First-principles data

SrHgAl in Imm2 by r²SCAN => wavelength at the reflectance minimum 410 nm, minimum reflectance of the dip 48 %
Ti3BBi in P6_3/mmc by r²SCAN => wavelength at the reflectance minimum 520 nm, minimum reflectance of the dip 38 %
ScHfSe3 in C2/m by r²SCAN => wavelength at the reflectance minimum 700 nm, minimum reflectance of the dip 16 %
V6IrGa in Amm2 by r²SCAN => wavelength at the reflectance minimum 480 nm, minimum reflectance of the dip 54 %
TaSb2 in I4/mcm by r²SCAN => wavelength at the reflectance minimum 410 nm, minimum reflectance of the dip 48 %
Mn2RuRh in P4/mmm by r²SCAN => wavelength at the reflectance minimum 420 nm, minimum reflectance of the dip 49 %
Hf3GeAs2 in Immm by r²SCAN => wavelength at the reflectance minimum 690 nm, minimum reflectance of the dip 35 %
TiPt3Al in C2/c by r²SCAN => wavelength at the reflectance minimum 430 nm, minimum reflectance of the dip 49 %
Ca5Pd6Sn6 in Im-3m by r²SCAN => wavelength at the reflectance minimum 440 nm, minimum reflectance of the dip 38 %
Ti4FeRh5 in P4/mmm by r²SCAN => wavelength at the reflectance minimum 630 nm, minimum reflectance of the dip 48 %
CaCu3Rh4O12 in Im-3 by r²SCAN => wavelength at the reflectance minimum 470 nm, minimum reflectance of the dip 28 %
Rh2Zn4GeSi in P-6m2 by r²SCAN => wavelength at the reflectance minimum 620 nm, minimum reflectance of the dip 44 %